orthorhombic Ni5In2 intermetallic (Cccm, no. 66), -3% biaxial strain in the (001) plane by r2SCAN => density of states within about 0.4 eV of the Fermi level 0.855 states/eV per atom, energy relative to the unstrained cell 19.16 meV/atom, mean in-plane stress, positive in tension -7.694 GPa
trigonal S7TeW3Zr (P3m1, no. 156), -1.6% biaxial strain in the (0001) plane by rev-vdW-DF2 => density of states within about 0.4 eV of the Fermi level 0.169 states/eV per atom, energy relative to the unstrained cell 8.010 meV/atom, mean in-plane stress, positive in tension -4.056 GPa
tetragonal AgH6Sb (P4/mmm, no. 123), P4/mmm order with 67% unlike pairs by SOGGA => density of states within about 0.4 eV of the Fermi level 0.138 states/eV per atom, energy relative to the Fm-3m order 30.54 meV/atom
cubic strontium tantalum oxide Sr6TaO8 (Fm-3m, no. 225), -1% biaxial strain in the (001) plane by MS-PBEl => density of states within about 0.4 eV of the Fermi level 0.271 states/eV per atom, energy relative to the unstrained cell 1.881 meV/atom, mean in-plane stress, positive in tension -1.512 GPa